rhombohedral AuCo3Sb12 [R-3], point defect Co_{Sb}^0 (next to 2 Co), calculated in a cell of 32 atoms
functional: DFT (PBEsol)
density of states within about 0.4 eV of the Fermi level: 0.426 states/eV per atom
spin polarisation near the Fermi level: -12.45 %
net spin moment of the cell: 2.01 μB
largest spin moment on one atom: 1.517 μB

trigonal AgPt2Te3 [P-3m1]
functional: DFT (r2SCAN)
lattice constant a: 7.965 Å
lattice constant c: 5.368 Å

monoclinic VTi3C2N2 [Cm], (0 1 0)-oriented surface, 5.9 Å thick film
functional: DFT (PBEsol)
work function: 3.9 eV

HfZrGe2 [Pmc21]
functional: DFT (r2SCAN)
density of states within about 0.4 eV of the Fermi level: 0.281 states/eV per atom

tetragonal Bi4GaCa2 [I4/mmm], point defect V_{Ga}^0, 28-atom cell, μ_i = μ_i(pure element)
functional: SevenNet-0 (machine-learned potential)
formation energy: -0.1 eV

hexagonal VNb2TaN4 [P-6m2], (11-20)-oriented surface, 5.8 Å thick film
functional: EV93
remark: doubtful
density of states within about 0.2 eV of the Fermi level: 0.519 states/eV per atom

monoclinic Hg2Cd3Te5 [Cm], point defect V_{Cd}^0 (site 2 of 3), calculated in a cell of 30 atoms
functional: hybrid DFT (HSE06)
computed widest gap near the Fermi level: 0.900 eV
computed gap between filled and empty levels: 0.000 eV

skutterudite IrAs3, point defect Pb_{As}, 1 in every 24 substituted
functional: r2SCAN+SOC
substitution energy: 1.9 eV

monoclinic HgRbF2Br [P21/m], (1 1 0)-oriented surface, 3.9 Å thick film
functional: DFT-LDA
electron affinity: 3.6 eV

tetragonal Al2Cu4TiSc [P4/mmm], point defect Hg_{Al} (14-fold site), 1 in every 8 substituted
functional: DFT-LDA
density of states within about 0.4 eV of the Fermi level: 0.355 states/eV per atom

rhombohedral BiAu3Ca4 [R-3m]
functional: DFT (r2SCAN)
density of states within about 0.4 eV of the Fermi level: 0.455 states/eV per atom
shear modulus (Hill average): 19.88 GPa
Young's modulus (Hill average): 51.42 GPa
elastic constant C11: 82.11 GPa
elastic constant C12: 38.73 GPa
elastic constant C13: 29.14 GPa

IrRh [Pmmn], (010) surface, 11.4 Å film
functional: hybrid DFT (HSE06)
remark: doubtful: it includes the strain energy of another functional's geometry
surface energy: 3.0 J/m2

ReOF2, point defect V_{Re}^0 in a sheet, calculated in a cell of 32 atoms
functional: BEEF-vdW
remark: doubtful: a missing or small moment may come from starting with too little spin, or none
computed gap between filled and empty levels: 0.000 eV

monoclinic Ni2TiNa2S4 [C2/m], (0 1 0)-oriented surface, 7.0 Å thick film
functional: DFT (PBEsol)
mean distance to the nearest neighbour: 2.316 Å
distance between the film's outermost nuclei: 5.904 Å
shortest distance between two atoms: 2.100 Å

rhombohedral GaPdSrBa [R3m], (11-20)-oriented surface, 4.4 Å thick film
functional: rev-vdW-DF2
density of states within about 0.2 eV of the Fermi level: 0.834 states/eV per atom

cubic AcOH [F-43m], (1 1 0)-oriented surface, 6.2 Å thick film
functional: TM
ionization energy: 4.0 eV

monoclinic PdHF6 [C2/m], point defect V_{F}^0 (2-fold site), calculated in a cell of 32 atoms
functional: r2SCAN+D3(BJ)
mean outward shift of the defect site's first shell of neighbours: 0.603 Å
largest shift of a host atom: 0.952 Å

Ca2La4As3N2 [I4/mmm]
functional: DFT-LDA
density of states within about 0.4 eV of the Fermi level: 0.227 states/eV per atom

monoclinic LaLiC2O6 [C2/c], point defect Li_{La}^0, calculated in a cell of 40 atoms
functional: DFT (r2SCAN)
net spin moment of the cell: 2 μB
largest spin moment on one atom: 0.199 μB

orthorhombic ZnCu3Ca4 [Pmm2], point defect C_{i}^0, calculated in a cell of 32 atoms
functional: DFT (r2SCAN)
largest shift of a host atom: 0.246 Å

tetragonal Sn2Pb3S4Se [I4mm], (1 1 0)-oriented surface, 11.7 Å thick film
functional: DFT-LDA
computed smallest direct gap: 0.624 eV

trigonal In2PSb [P-3m1]
functional: hybrid DFT (HSE06)
density of states within about 0.4 eV of the Fermi level: 0.336 states/eV per atom

tetragonal GaMnSi [I4/mmm], point defect V_{Ga}^0, calculated in a cell of 30 atoms
functional: DFT (r2SCAN)
density of states within about 0.4 eV of the Fermi level: 0.566 states/eV per atom

tetragonal Pd2Sc3 [P4/mmm], (1 1 0)-oriented surface, 9.2 Å thick film
functional: hybrid DFT (HSE06)
density of states within about 0.2 eV of the Fermi level: 0.653 states/eV per atom

triclinic IrBa8O2 [P-1], point defect O_{i}^0, 33-atom cell, μ_i = μ_i(pure element)
functional: hybrid DFT (HSE06)
remark: doubtful: it includes the strain energy of another functional's geometry
formation energy: -4.6 eV

Ni3GeSi2, (001) film, about 8 Å thick ({101} on the underlying tetragonal axes), with Pt for the outermost Ni
functional: HSE12s
density of states within about 0.2 eV of the Fermi level: 0.356 states/eV per atom

orthorhombic AuPdMg3 [Cmcm], (0 0 1)-oriented surface, 9.4 Å thick film
functional: DFT (r2SCAN)
surface energy: 1.0 J/m2

tetragonal CoIrGe2 [P4/mmm], (1 1 0)-oriented surface, 4.1 Å thick film
functional: DFT-LDA
work function: 5.1 eV

monoclinic CrMgP2O7 [C2], point defect As_{P}, 25% As-doped
functional: DFT (PBEsol)
net spin moment of the cell: 8 μB
largest spin moment on one atom: 3.258 μB

monoclinic ZnCaAs [C2/m], (0 1 0)-oriented surface, 10.5 Å thick film
functional: DFT-LDA
computed band gap: 0.4 eV

orthorhombic Hg4S2SeTe [Pmm2], point defect As_{Se}, 1 in every 4 substituted
functional: r2SCAN+SOC
remark: doubtful: it includes the strain energy of another functional's geometry
substitution energy: 1.1 eV

tetragonal AgMgSr6 [I4/mmm]
functional: SOGGA
computed band gap: 0.0 eV